ωB97M-V//ωB97X-D3(BJ) gives the gas-phase oxidative addition Ir(acac)(cod) + HCl → IrH(acac)(cod)Cl (acac: acetylacetonate, cod: 1,5-cyclooctadiene) (remark: this method missed its lab check on transition metals' reaction enthalpies) a reaction enthalpy at 298 K of -61.0 kJ/mol, a Gibbs energy of reaction at 100 °C and 1 bar of -4.5 kJ/mol, a Gibbs energy of reaction at 200 °C and 1 bar of 10.9 kJ/mol, a Gibbs energy of reaction at 300 °C and 1 bar of 26.2 kJ/mol and a Gibbs energy of reaction at 400 °C and 1 bar of 41.5 kJ/mol.
rev-vdW-DF2//r²SCAN+rVV10 predicts that the reaction O-Ti(OiPr)3* + H2O → O-Ti(OH)(OiPr)2* + iPrOH (co-reactant's ligand exchange; following O-H* + Ti(OiPr)4 → O-Ti(OiPr)3* + iPrOH; the grafted Ti is bonded to one O and one OH of the surface) on OH-terminated anatase TiO2(001) with 4.7 terminal OH groups per nm² (1.28 nm² surface cell) (remark: not checked against measurements; other bonds change too) has a reaction energy (from the separated reactants to the separated products) of 0.34 eV, a reaction energy (from the separated reactants to the adsorbed products, before desorption) of -0.09 eV and a desorption energy of the gaseous product of 0.42 eV.
PBE0-D3(BJ) on r²SCAN+rVV10 geometries predicts that the reaction B-O + H2O → B-OH + H-O of one molecule with one B-O bond in amorphous Si28B6P4O75 (BPSG, 3 B : 2 P : 14 Si) (one typical site, d(B–O) = 1.37 Å, ∠B–O–Si = 138°, attacked B coordination 3 O, leaving O coordination 1 B + 1 Si) (remark: the same calculation in r2SCAN+rVV10 missed its lab check on reaction energies; the glass is a bond-switching model) has a reaction energy (from the free gas and the empty glass, negative if favourable) of -0.12 eV.
transition-state theory on r²SCAN+rVV10 gives MoO2Cl2 adsorbed on a full inhibitor layer of aniline (bound by aniline + OH* → C6H6N* + H2O; 4.2 per nm²), less one molecule per cell, on amorphous HfO2 with 6.7 OH per nm² (1.19 nm² cell, gas at 10 Pa) (remark: not checked against measurements; one patch of a glass that a learned potential made; the adsorbed precursor has a lower state, perhaps behind a barrier; with estimated vibrations) a log10 of the equilibrium fractional coverage by the intact molecule, ignoring reactions (400 °C) of -4.6.
r²SCAN predicts that an intact N2 molecule in the interstitial space of amorphous In–Ga–Zn oxide (In/Ga/Zn = 2/3/1) (site next to a void, relaxing at q = 0 to an N2 molecule with no N–metal bonds, Fermi level at the CBM, referenced to gas-phase N2) (remark: a learned potential made the glass; not checked against measurements; without dispersion; one site in one model) has a formation energy (charge 0) of 1.27 eV.
GGA-PBEsol gives decohesion at a (0001) layer of germanium atoms substituting for cobalt in hexagonal Co in P63/mmc (1 Ge per 4 primitive in-plane unit cells (planar density 4.78 × 10¹⁴ cm⁻²), electrically neutral cell, fracture plane between layers 1.98 Å apart, Ge inside the crystal before fracture) a Bader charge of Ge of 0.13 e, a shortest Ge-Co distance of 2.457 Å, a magnetic moment of Ge of 0.08 μB and an expansion normal to the sheet of 0.07 Å.
r²SCAN gives wurtzite GaN with Sc on 16.7% of the cation sites ((0001) film at -2% biaxial strain, one quasi-random Ga40Sc8N48 cell, single domain) (remark: not checked against measurements) an elastic constant C11 of 341 GPa, an elastic constant C12 of 158 GPa, an elastic constant C13 of 121 GPa, an elastic constant C33 of 354 GPa and an elastic constant C44 of 78 GPa.
ωB97X-D3(BJ) gives gaseous RhHCl⁻ (triplet, anion of: chlorohydridorhodium) a harmonic wavenumber (mode 1 of 4 in ascending order) of 255 cm-1, a harmonic wavenumber (mode 2 of 4 in ascending order) of 259 cm-1, a harmonic wavenumber (mode 3 of 4 in ascending order) of 267 cm-1 and a harmonic wavenumber (mode 4 of 4 in ascending order) of 1697 cm-1.
r²SCAN predicts that an O atom (neighbours Zn at 1.96 Å (which has 4 O), Zn at 1.98 Å (4 O), In at 2.05 Å (4 O); 2.93 Å from the defect) at an O vacancy (charge +2; the missing O was bonded to 1 In and 2 Zn; nearest metals Zn at 1.9 Å, Zn at 2.3 Å, In at 2.4 Å, Zn at 3.3 Å and In at 3.3 Å) in amorphous InGaZnO4 (cooled at 270 K/ps) (remark: such values missed their lab check; a learned potential made the glass; the sign means little, as η is near 1) has a quadrupole coupling C_Q of ¹⁷O of 4.04 MHz and a field-gradient asymmetry η of 0.90.
PBE0-D3(BJ) predicts that the gas-phase reaction In(OtBu)3 + NH3 → In(NH2)(OtBu)2 + tBuOH (remark: not checked against measurements) has a reaction enthalpy at 298 K of 24.5 kJ/mol and a reaction entropy at 298 K and 1 bar of 53 J/(mol K).
r²SCAN+rVV10 predicts that ferroelectric t-BaTiO3(001) (P4mm) between (001)-oriented platinum plates with no voltage across them (21 cation planes thick, ending in BaO, fcc Pt strained to fit the film, abrupt single-domain model, planes counted from the interface that the polarization points away from) (remark: not checked against measurements) has an out-of-plane polar cation-anion offset in cation plane 13 of 0.15 Å, an out-of-plane polar cation-anion offset in cation plane 14 of 0.16 Å, an out-of-plane polar cation-anion offset in cation plane 15 of 0.15 Å, an out-of-plane polar cation-anion offset in cation plane 16 of 0.16 Å, an out-of-plane polar cation-anion offset in cation plane 17 of 0.15 Å and an out-of-plane polar cation-anion offset in cation plane 18 of 0.15 Å.
r²SCAN gives Mo at the Σ5 (210)/[001] symmetric tilt GB in body-centred cubic W (W substitutional site, 1.0 Å off the boundary plane, 1 solute/0.90 nm²) (remark: this method missed its lab check) a segregation energy from a substitutional site in bulk W (negative if bound) of -0.12 eV.